[r2SCAN with HSE06 band edges] cubic Sc2O3 [Ia-3], Li on Sc's site, on the 8a site with 6 O neighbours at a mean 2.12 Å, in the growth that favours it most, with chemical potentials relative to the elements of -2.8 eV for Li and -8.01 eV for Sc (remark: not checked against measurements): formation energy E_f of the defect with charge +2 for a Fermi level at the top of the valence band = 2.27 eV, formation energy E_f of the defect with charge +1 for a Fermi level at the top of the valence band = 3.27 eV, formation energy E_f of the defect with charge 0 for a Fermi level at the top of the valence band = 4.21 eV, formation energy E_f of the defect with charge -2 for a Fermi level at the top of the valence band = 6.16 eV, formation energy (EF = Eg/2) = 0.47 eV
[r2SCAN with HSE06 band edges] zircon-type ZrSiO4, Au-for-Zr substitution (Au_Zr), in the growth that favours it most, with chemical potentials relative to the elements of 0 eV for Au and -9.29 eV for Zr (remark: not checked against measurements): formation energy E_f of the defect with charge +3 for a Fermi level at the top of the valence band = 4.33 eV, formation energy E_f of the defect with charge +2 for a Fermi level at the top of the valence band = 4.74 eV, formation energy E_f of the defect with charge +1 for a Fermi level at the top of the valence band = 4.79 eV, formation energy E_f of the defect with charge 0 for a Fermi level at the top of the valence band = 5.72 eV, formation energy E_f of the defect with charge -1 for a Fermi level at the top of the valence band = 7.56 eV, formation energy E_f of the defect with charge -2 for a Fermi level at the top of the valence band = 10.40 eV
[r2SCAN with HSE06 band edges + a polaron self-interaction correction] ordered Sc0.125Al0.875N [Cm], K-for-Al substitution (K_Al), an ordered alloy, on the 2a site with 4 N neighbours at a mean 1.91 Å, in the growth that favours it most, with chemical potentials relative to the elements of 0 eV for K and -2.23 eV for Al (remark: a lower state may be missing; the host itself is unstable; the chemical potentials are unsure; not converged with the cell's size; not checked against measurements): formation energy E_f of the defect with charge -1 for a Fermi level at the top of the valence band = 7.85 eV
[DFT-HSE06] HfZrO4 [P21], Ta on Zr's site, an ordered alloy, with the pure elements as reservoirs (remark: a hybrid suits this metal reservoir poorly; not checked against measurements): formation energy E_f of the defect with charge -3 for a Fermi level at the top of the valence band = 18.87 eV